PBE predicts that TaVO4 (Cmmm, #65) has a formation energy per atom of -2.58 eV atom⁻¹.

rev-vdW-DF2 predicts that B2NP (P-6m2) (at 3 GPa) has a volume of 12.1 Å^3/atom.

PBEsol gives NiHI (P6_3/mmc, #194) (using the VHI cell parameters) a maximum local spin moment of 0.000 μ_B.

r2SCAN+rVV10 gives WPdS2Se2 (P2/m, #10) an electronic density of states near the Fermi level (within about 0.2 eV) of 0.552 states/eV per atom.

PBEsol predicts that Al2PAs (R3m, #160) (-3.6% (11-20) biaxial strain) (remark: without LO-TO splitting) has a highest Γ-point phonon frequency of 447 cm^-1.

PBE predicts that TaZrSi2 (Pmm2, #25) has a volume of 17.0 Å^3/atom.

SevenNet-l3i5 (machine-learned potential) gives TiW2Ta2C5 (I4/mmm, #139) a volume of 10.8 Å^3/atom.

PBE gives In4P3Sb (Amm2, #38) (uniaxial strain ε = -1.2% along [010]) a distance from P to its farthest first-shell neighbor of 2.650 Å and an avg. transverse strain εT of 0.321 %.